First-principles data

According to PBE, the (100) surface of LaCuSb2 (P4/nmm) (4.4 Å film) (remark: doubtful) has an average DOS within approximately ±0.2 eV of the Fermi level of 0.447 states/eV per atom.

According to PBE, TiMo<sub>2</sub> (Fmmm) has an average DOS within approximately ±0.2 eV of the Fermi level of 1.063 states/eV per atom and an avg. Fermi velocity v<sub>F</sub> of 4.490 10⁵ m/s.

At the PBE level, CoNiSi<sub>2</sub> (Pmc2<sub>1</sub>) shows an average DOS within approximately ±0.2 eV of the Fermi level of 0.346 states/eV per atom.

According to LDA, the (100) surface plane of BaMnGe (P4/nmm) (3.9 Å film) (remark: doubtful: this method may have relaxed the cell to another structure than the given one) has an average DOS within approximately ±0.2 eV of the Fermi level of 1.097 states/eV per atom, a degree of spin polarisation around E<sub>F</sub> of -20.45 % and a maximum atom-resolved spin moment of 2.360 Bohr magnetons.

According to PBE, the (100) surface plane of NbMo (P2/m) (9.3 Å film) has an average DOS within approximately ±0.2 eV of the Fermi level of 0.674 states/eV per atom.

According to LDA, the (110) surface of Au2PbP2 (Cmcm) (12.7 Å film) (remark: doubtful) has an average DOS within approximately ±0.2 eV of the Fermi level of 0.312 states/eV per atom.

At the PBE level, the (010) surface plane of NbW<sub>2</sub> (Fmmm) (4.5 Å film) shows an average DOS within approximately ±0.2 eV of the Fermi level of 1.089 states/eV per atom.

According to LDA, a nanosheet of VSnS<sub>4</sub> (P2/m) (1 layer) has an average DOS within approximately ±0.2 eV of the Fermi level of 0.470 states/eV per atom, a degree of spin polarisation around E<sub>F</sub> of 44.59 % and a maximum atom-resolved spin moment of 0.659 Bohr magnetons.

At the RPBE level, the (010) surface plane of PdAuSn<sub>8</sub> (C222) (17.7 Å film) shows an average DOS within approximately ±0.2 eV of the Fermi level of 0.461 states/eV per atom.

At the r2SCAN level, the (11-20) surface plane of PtCoO<sub>2</sub> (R-3m) (4.2 Å film) shows an average DOS within approximately ±0.2 eV of the Fermi level of 0.564 states/eV per atom.

At the PBE level, the (110) surface plane of HfZrN<sub>2</sub> (P4/mmm) (4.5 Å film) shows an average DOS within approximately ±0.2 eV of the Fermi level of 0.471 states/eV per atom.

At the PBEsol level, the (001) surface plane of MnSe (Fm-3m) (10.5 Å film) (remark: not the ground state) shows an average DOS within approximately ±0.2 eV of the Fermi level of 0.591 states/eV per atom, a degree of spin polarisation around E<sub>F</sub> of -15.24 % and a maximum atom-resolved spin moment of 4.011 Bohr magnetons.